First-principles data

According to HSE, a Si vacancy near the interface of SiO2 on Si(110) (8.6 Å into the Si from interface 1, at a site bonded to 4 Si) (remark: one site in one model; this method missed its lab check) has a 29Si isotropic hyperfine interaction at the main spin-bearing atom, charge state +1 of -256.7 MHz.
According to HSE, substitutional Si at the C site near the interface between SiO2 and the polar faces of 4H-SiC (4H-SiC(000-1) C face against SiO2, interface 2, 0.4 Å into the 4H-SiC, 4 Si nearest neighbours) (remark: one site in one model; this method missed its lab check) has a 29Si isotropic hyperfine interaction at the main spin-bearing atom, charge state -1 of -1078.0 MHz.